Computed values

r²SCAN predicts that Y3AsSb2 in Fmmm has a lattice parameter along the a axis of 6.090 Å, a b-axis length of 6.092 Å, a c lattice constant of 18.23 Å, a calculated density of 5.747 g/cc, a mean nearest-neighbour distance of 2.976 Å and an average bond length from As to its 6 closest atoms of 2.999 Å.
GGA-PBEsol gives neutral interstitial C in C4Si2Ta3Ti3 in P-3m1, trigonal (48-atom simulation cell) a DOS within ~0.4 eV of EF of 0.320 states/eV per atom.